Simulation summary

Calculations on gaseous AlMe2(NiPr2) with PBE0-D3(BJ) yield an Al-C bond length (central atom to ligand) of 1.959 Å, an Al-N bond length (central atom to ligand) of 1.788 Å, an intrinsic atomic orbital charge on the central Al of 1.11 e and a QTAIM atomic charge q(Al) at the central atom of 2.33 e.